DFT results

* non-crystalline InGaZnO4, Zn atom (neighbours O at 2.02, 2.04, 2.06, 2.18 and 2.19 Å; nearest metal In at 3.01 Å; 2.25 Å from the defect) at interstitial H (charge +1; as a hydroxyl; nearest metals Zn at 2.2 Å, In at 2.6 Å, Ga at 2.7 Å, In at 2.8 Å and Ga at 2.9 Å): HSE06 ΔSCF on r2SCAN geometries (remark: not checked against measurements; a learned potential made the glass; without the cell's charged background, about 0.2 eV higher per unit of positive charge) Zn 2p core-level binding energy shift relative to the Zn average in the defect-free film 0.43 eV
* rock salt Ga0.75Sc0.25N with Gd on 8.33% of the cation sites, stress-free, one quasi-random Ga32Sc12Gd4N48 cell: r²SCAN (remark: not checked against measurements) lattice parameter a 4.431 Å
* Ga_Zn substitutional defect at the 180° DW on (10-10) in wz-ZnO, the zigzag inversion boundary IDB*, charge +1, one defect per 101 Å² of wall: HSE06 on r2SCAN+rVV10 geometries (remark: not checked against measurements; uncorrected for its images' field, which can attract the wall) binding energy of the defect to the domain wall, positive for attraction 0.088 eV, magnitude of the defect energy difference between the two domains 0.001 eV
* zinc-blende GaP [F-43m], Co on Ga's site, in its lowest form at each charge: HSE06 (remark: not checked against measurements) Ω_rel for q = -1 with EF at the valence-band maximum -2.5 Å³, relaxation volume ΔV_rel of the -1 charge state, Fermi energy at the conduction band edge 0.8 Å³, linear strain dependence of the formation energy under in-plane biaxial tension on (001), defect charge -1, Fermi level pinned at the valence band edge 15 meV/%, first derivative of the defect formation energy with respect to tensile strain, [110] uniaxial stress, q = -1, Fermi level pinned at the top of the valence band 8 meV/%
* wurtzite GaN [P63mc], Rh_Ga, net spin 1 μB at charge +1 and 2 μB at charge 0: HISS (remark: such barriers missed their lab check, and real ones can be far lower) non-radiative electron-capture barrier by Marcus theory, starting from charge state +1 1.23 eV, nonradiative hole capture barrier in the Marcus approximation, charge state 0 before capture 0.27 eV
* amorphous oxide with a metal composition of In:Ga:Zn = 3:1:1, O atom (bonded to 1 In and 3 Zn; 2.67 Å from the defect) at an O vacancy (charge +2; the missing O was bonded to 1 In and 3 Zn; nearest metals Zn at 2.2 Å, Zn at 2.6 Å, In at 2.7 Å, Zn at 2.7 Å and Zn at 3.3 Å): LAK on r2SCAN geometries (remark: such values missed their lab check; a learned potential made the glass) ¹⁷O quadrupolar coupling constant C_Q 2.09 MHz
* amorphous Ga-Zn-O with Ga:Zn = 1:1, O atom (bonded to 1 Ga and 2 Zn; 2.84 Å from the defect) at an O vacancy holding one H (charge -1; as H on metal; the missing O was bonded to 3 Ga; nearest metals Ga at 1.8 Å, Ga at 1.9 Å, Ga at 2.3 Å, Zn at 3.1 Å and Zn at 3.2 Å): r²SCAN (remark: not checked against measurements; a learned potential made the glass; metals trap two of the electrons, and in HSE06 such forms are almost never as stable as charge +1; without the cell's charged background, about 0.2 eV higher per unit of positive charge; with the core hole its sign may differ) O 1s binding energy shift in the initial-state approximation, relative to the O mean in the pristine film -0.64 eV, initial-state O 1s core-level binding energy shift relative to the same atom in the defect-free structure -0.29 eV
* amorphous oxide with a metal composition of In:Ga:Zn = 1:1:2, Ga atom (neighbours O at 1.77, 1.78 and 1.83 Å; nearest metal Ga at 2.90 Å; 2.96 Å from the defect) at an O vacancy (charge +2; the missing O was bonded to 1 In, 1 Ga and 2 Zn; nearest metals Zn at 2.4 Å, In at 2.5 Å, Zn at 2.7 Å, Zn at 2.9 Å and Ga at 3.0 Å): LAK on r2SCAN geometries (remark: such values missed their lab check; a learned potential made the glass; includes a lasting rearrangement of the glass) gallium-71 quadrupolar coupling C_Q 62.0 MHz, η (EFG) 0.28